Within r2SCAN meta-GGA, Ca2 Fe1 H8 Sr1 in P$\bar{3}$m1 is found to have a valence-band separation E$_{v1}$ − E$_{v2}$ of 0.00 eV.
Within HSE06 hybrid DFT, Fe1 Hf1 O6 Sr2 in P4/mmm is found to have a largest sphere-integrated Fe moment magnitude of 3.46 μ_B.
Within r2SCAN meta-GGA, La3 Pd2 Zn4 in C2/m is found to have a La 5d electron count per atom (filled states) of 2.5, a band center ε_5d − E$_F$ of occupied La states of -2.11 eV, a La 4f electron count per atom (filled states) of 0.2, a band center ε_4f − E$_F$ of occupied La states of -1.58 eV, a Pd 4d electron count per atom (filled states) of 9.3 and a band center ε_4d − E$_F$ of occupied Pd states of -3.22 eV.
La1 Sb1 Zr1 in P4/nmm was studied in r2SCAN+rVV10, where its unscreened plasma frequency equals 3.16 eV, its rms electron group velocity at E$_F$ equals 4.55 ×10⁵ m/s, its ρ$_{0λ}$ product equals 23.1 ×10⁻¹⁶ Ω m², its plasma frequency along the direction where it is lowest equals 1.78 eV, its largest principal plasma frequency equals 3.67 eV and its resistivity–mean free path product along the best axis equals 17.2 ×10⁻¹⁶ Ω m².
Within r2SCAN meta-GGA, Ca2 In3 Ir1 in P6$_3$/mmc is found to have an elastic tensor component C$_{11}$ of 115 GPa, an elastic tensor component C$_{12}$ of 45.4 GPa, an elastic tensor component C$_{13}$ of 44.2 GPa, an elastic tensor component C$_{33}$ of 162 GPa and an elastic tensor component C$_{44}$ of 50.4 GPa.
Within r2SCAN meta-GGA, As2 Fe1 Nb6 in P$\bar{6}$2m is found to have an elastic tensor component C$_{11}$ of 315 GPa, an elastic tensor component C$_{12}$ of 150 GPa, an elastic tensor component C$_{13}$ of 126 GPa, an elastic tensor component C$_{33}$ of 276 GPa and an elastic tensor component C$_{44}$ of 85.1 GPa.
Ag1 Cl6 Li1 Pt1 in P$\bar{3}$1c was studied in r2SCAN shifted to the HSE06 gap, where its calculated absorption onset relative to the band gap equals 0.14 eV, its direct absorption onset at α = 10 μm⁻¹ equals 2.73 eV, its direct absorption coefficient at 589 nm equals 0.00 per μm and its ideal solar cell efficiency η (thickness L = 0.5 μm, direct absorption) equals 9.5 %.
Within HSE06 hybrid DFT, ordered BaCuSb$_{0.5}$P$_{0.5}$ in P$\bar{6}$m2 is found to have a calculated band gap with SOC of 0.00 eV.
Within r2SCAN meta-GGA, Au1 Ni4 Se8 in F$\bar{4}$3m is found to have a closest Ni–Se contact distance of 2.38 Å and a closest Au–Se contact distance of 2.49 Å.
Within r2SCAN meta-GGA, Ga5 Ir2 Sr1 in Immm is found to have an average QTAIM charge of Sr of 1.40 e, an average QTAIM charge of Ir of -1.46 e and an average QTAIM charge of Ga of 0.31 e.
Within r2SCAN meta-GGA, ordered Cs$_{0.5}$Rb$_{0.5}$AuHg in P$\bar{3}$m1 is found to have a ρλ along the worst axis of 54.7 ×10⁻¹⁶ Ω m².
Ca1 Cu3 Ga2 in P6/mmm was studied in r2SCAN meta-GGA, where its volume-specific absorption cross-section σ$_{abs}$/V of a small sphere in H₂O (400–700 nm) equals 21 μm²/μm³ and its volume-specific absorption cross-section σ$_{abs}$/V of a small sphere in H₂O (700–1350 nm) equals 4.7 μm²/μm³.